First-principles data

With r2SCAN with half a core hole, we obtain for an O atom (neighbours Ga at 1.84 Å (which has 4 O), Zn at 2.00 Å (4 O), In at 2.07 Å (6 O)) in a-InGaZnO (In:Ga:Zn = 1:2:1) (quenched, defect-free, sample ID 6, 1 eV broadening applied, energy calibrant: measured ZnO peak) (remark: such values missed their lab check; a learned potential made the glass) an O K-edge XAS peak position (5th of 5 peaks) of 545.9 eV.
Calculations on an O atom (neighbours Zn at 2.00 Å (which has 4 O), In at 2.12 Å (5 O), In at 2.20 Å (4 O), Zn at 2.27 Å (5 O); 2.88 Å from the defect) at an O vacancy (charge 0; the missing O was bonded to 3 In and 1 Zn; nearest metals Zn at 1.9 Å, In at 1.9 Å, In at 2.1 Å, In at 2.3 Å and Ga at 3.3 Å) in a-InGaZnO (In:Ga:Zn = 2:1:3) (smeared by 1 eV, energy axis anchored to the peak position measured for ZnO) with r2SCAN with a full core hole (remark: such values missed their lab check; a learned potential made the glass) yield an O K-edge XAS peak position (5th of 5 peaks) of 546.1 eV.